First-principles data

Within HSE06, fluorine interstitial (F_i) in amorphous Ga-Zn oxide with Ga:Zn = 1:5 (fluoride bridging three Zn atoms when the charge is -1, Zn–F bonds 2.00 Å, 2.14 Å and 2.37 Å long, E_F at the conduction band bottom, F chemical potential taken from ½F2) (remark: a learned potential made the glass; not checked against measurements; one site in one model) is found to have an E_form, charge state -1 of -3.18 eV.
Within PBEsol ΔSCF on r2SCAN+rVV10 geometries, a surface O atom (bonded to H and 2 Hf; donating an H bond to Br; 0.4 Å below the adsorbate-free surface's top heavy atom) beside reacted HBr (split into Br (on Hf) and H (on O)) on aminated monoclinic HfO2(001) (bridging NH2: 3.8 nm⁻², bridging OH: 3.8 nm⁻²) (areal coverage of 0.95 per square nanometer) (remark: its lab check passed, but had no case like this; the surface is metastable, as it has a lower form; other products may be lower) is found to have an O 1s core-level binding energy (CLBE, from the surface's pre-adsorption vacuum level, aligned to one measured peak) of 536.12 eV and a XPS chemical shift of O 1s from the substrate component of 1.31 eV.
a single W adatom on Ag(1 ML, pseudomorphic)/Mo(110) was studied in r2SCAN+rVV10 (remark: not checked against measurements; the clean slab's structure differs between functionals; the added element's arrangement is assumed), where its minimum activation energy for surface diffusion by hopping equals 0.290 eV and its surface exchange barrier equals 0.759 eV.
the gas-phase reaction InH2(NiPr2) → InH2 + NiPr2 was studied in PBE0-D3(BJ) (remark: not checked against measurements), where its bond-breaking enthalpy at 298 K equals 248.1 kJ mol⁻¹ and its reaction entropy at 298 K and 1 bar equals 178 J/(mol K).
oxygen adatom on the clean GaAs (110) surface (surface concentration 0.74E14 cm-2) was studied in HSE06-D3//r2SCAN+rVV10 (remark: the same calculation in r2SCAN+rVV10 missed its lab check; a bond of the surface opens), where its binding energy to the surface (negative if bound) equals -4.15 eV and its adsorption energy referenced to half a gas-phase O2 molecule equals -1.43 eV.
Interstitial Zn in gamma-InSe (R3m) was studied in HSE06 (remark: a lower state may be missing; a charge may not be stable; this method missed its lab check), where its (1+/2+) level relative to the valence band maximum equals 0.93 eV, its (1+/2+) level's depth below the conduction band minimum equals 0.23 eV, its (0/1+) level relative to the valence band maximum equals 1.05 eV and its donor ionization energy (0/1+) equals 0.10 eV.
half-Heusler NiMgSb was studied in r2SCAN+SOC (remark: not checked against measurements), where its resistivity–mean free path product, constant-λ approximation equals 10.7 ×10⁻¹⁶ Ω m².
Within optB88-vdW//rev-vdW-DF2, a (221)-oriented surface of cubic NiSi2 (Fm-3m, No. 225) (outer planes as cut: Ni/Si2/Ni/Si2 at depths of 0.0/0.5/0.9/1.4 Å) (remark: not checked against measurements; in this method the crystal is unstable against its neighbouring phases) is found to have a surface energy γ (at mid-range chemical potentials) of 1.32 J m⁻².
B on Ga's site in beta-Ga2O3 (C2/m) (tetrahedral Ga site, neutral, B relaxed off the site, 1e20 defects/cm³, averaged over directions) was studied in r2SCAN + T-matrix and Boltzmann transport (remark: this method missed its lab check), where its lattice thermal conductivity at 300 K with defect scattering from the mass difference only equals 17.9 W/(m·K) and its LTC at 300 K with the defect modelled solely by changes in interatomic force constants equals 15.9 W/(m·K).
CH3Cl* on Si-terminated TiSi2(021) (C49 phase, cell with a < c < b) was studied in optB88-vdW//rev-vdW-DF2 (remark: the same calculation in rev-vdW-DF2 missed its lab check on binding energies), where its free energy of adsorption with harmonic vibrational contributions at 200 °C and 10 Pa equals 0.67 eV, its free energy of adsorption with harmonic vibrational contributions at 300 °C and 10 Pa equals 0.86 eV and its free energy of adsorption with harmonic vibrational contributions at 400 °C and 10 Pa equals 1.05 eV.
the gas-phase abstraction AlH(CH3)2 + NH2 → Al(CH3)2 + NH3 was studied in PW6B95-D3(BJ)//ωB97X-D3(BJ), where its Δ_rH(298 K) equals -94.1 kJ mol⁻¹.
Within r2SCAN+rVV10, atomic F adsorbed on hydroxylated bixbyite In2O3(111), with 3.4 bridging OH per nm² (surface concentration 0.56E14 cm-2) (remark: the gap nearly closes, so it's sensitive to the cell and method) is found to have a sum of the net atomic Bader charges over the adsorbate of -0.78 e, a vacuum energy level shift on adsorption of 0.48 eV and a size of the Hirshfeld-partitioned spin moment on the adsorbed species of 0.00 Bohr magnetons.
Al on Ti's site in a stack of amorphous HfO2 and amorphous SiO2 between TiN(001) electrodes with 1.7 more O per nm² (in the electrode's outer plane at interface 1 (with the amorphous HfO2), at a site bonded to 5 N + 1 O, 8.6×10¹³ per cm²) was studied in HSE06 (remark: one site in one model; a hybrid's energy for a metal is a doubtful reference; not checked against measurements), where its E_f at the electrode Fermi level, relative to fcc Al and hcp Ti equals 1.39 eV.
Within harmonic transition-state theory on rev-vdW-DF2, the reaction Mo(HN(CH3)2)(N(CH3)2)N* → Mo(N(CH3)2)N* + HN(CH3)2* on Mo/N-terminated β-Mo2N(001) (remark: this method missed its lab check on barriers) is found to have a 200 °C forward rate constant, log10(k/s⁻¹) of 2.8, a 300 °C forward rate constant, log10(k/s⁻¹) of 4.7, a 400 °C forward rate constant, log10(k/s⁻¹) of 6.0 and a log10 k_b (s⁻¹ per site, unit coverages) at 300 °C of 3.2.
the reaction CCHC* → CCC* + H* on Al-terminated Al3Ti(110) was studied in harmonic transition-state theory on rev-vdW-DF2 (remark: this method missed its lab check on barriers), where its 200 °C forward rate constant, log10(k/s⁻¹) equals -0.7, its 300 °C forward rate constant, log10(k/s⁻¹) equals 1.8, its 400 °C forward rate constant, log10(k/s⁻¹) equals 3.5 and its log10 k_b (s⁻¹ per site, unit coverages) at 300 °C equals 0.2.
Within ωB97M-V//PBE0-D3(BJ), the gas-phase reaction SiHMe3 → SiMe3 + H is found to have a bond-breaking enthalpy at 298 K of 399.4 kJ mol⁻¹, a reaction free energy at 298 K and 1 bar of 364 kJ mol⁻¹, a reaction free energy at 500 K and 1 bar of 339 kJ mol⁻¹ and a reaction free energy at 700 K and 1 bar of 313 kJ mol⁻¹.
Within r2SCAN on HSE06 geometries, the vacancy–O complex (VC–OC) in 4H-SiC (4H polytype, charge +1, spin 1/2, on the hexagonal site of C and the quasi-cubic site of C, about Cs symmetry, nucleus: C with 4 Si at 1.86 to 1.90 Å, 1.89 Å from the atom with the most spin, mean of 2 alike) is found to have a Voronoi spin population of the atom of 0.017 electrons.
A Hf atom (in Cl3Hf; bonded to 3 Cl, and to 2 O of the surface) of the adsorbed product of the step O-H* + HfCl4 → O-HfCl3* + HCl on low-cristobalite SiO2 (101) facet terminated by single silanols at 4.9/nm² (areal coverage of 0.61 per square nanometer) was studied in HSE06 ΔSCF on r2SCAN+rVV10 geometries (remark: its lab check passed, but had no case like this; its calibration, in a metal, may not carry over; the product may have lower forms; less sure for a transition metal in a compound), where its Hf 4f7/2 core-level binding energy (CLBE, from the surface's pre-adsorption vacuum level, aligned to one measured peak) equals 23.28 eV.
dissociation of adsorbed SiHCl3 into SiHCl2* and Cl* on Si-terminated CoSi2(111) was studied in optB88-vdW//rev-vdW-DF2 (remark: the same calculation in rev-vdW-DF2 missed its lab check), where its activation energy from the adsorbed reactant equals 1.11 eV and its apparent activation energy relative to the gas-phase reactant equals 0.61 eV.
An O atom (bonded to 3 In; to 4 In without the defect; 2.93 Å from the defect) at an O vacancy holding one H (charge +1; as H on metal; the missing O was bonded to 2 In and 1 Ga; nearest metals Ga at 1.8 Å, In at 2.3 Å, In at 2.4 Å, Ga at 3.3 Å and In at 3.4 Å) in InGaZnO4 (amorphous, low density, 5.24 g/cm³) was studied in LAK on r2SCAN geometries (remark: such values missed their lab check; a learned potential made the glass), where its NQCC C_Q for ¹⁷O equals 3.67 MHz.
Within ωB97M-V/SMD//B3LYP-D4, the fourth transition state in the aqueous cleavage of the Si-N bond of Si(OH)3-NH2 (a cluster model of silicon nitride) by F⁻ (1 further explicit water, etchant at 1 mol/L, associative path; at this point: Si-N breaks) is found to have a Si-N Wiberg bond order (bond to the leaving group) of 0.22, an intrinsic atomic orbital (IAO) charge on the Si center of 1.87 e and a net atomic charge of the leaving N from IAO population analysis of -0.81 e.
Within RPBE//rev-vdW-DF2, atomic hydrogen adsorbed as a layer on Ir(111) (in-plane cell area 1.03 nm²) is found to have a mean energy of formation per adsorbate from H2(g) at 15.5 per nm² of -0.29 eV, a mean energy of formation per adsorbate from H2(g) at 17.4 per nm² of -0.25 eV, a mean energy of formation per adsorbate from H2(g) at 21.3 per nm² of -0.19 eV and a mean energy of formation per adsorbate from H2(g) at 23.3 per nm² of -0.16 eV.
the reaction Al(CH3)2BrCl* → Al(CH3)2Cl* + Br* on Al-terminated Al3Ta(110) was studied in rev-vdW-DF2 (remark: this method puts whole depositions too far uphill), where its Δ_rE for separately adsorbed species equals -0.29 eV.
Within DD-PBE0, N on O's site in amorphous In-Ga-Zn oxide (In:Ga:Zn = 1:2:1) (at an O site originally bonded to Ga at 1.82 Å, Ga at 1.90 Å, In at 2.20 Å, Fermi level at the conduction band minimum, against ½N2 and ½O2) (remark: a learned potential made the glass; not checked against measurements, and a related check on crystals missed; one site in one model) is found to have an E_form, charge state +1 of 6.20 eV and an E_form, charge state -1 of 3.26 eV.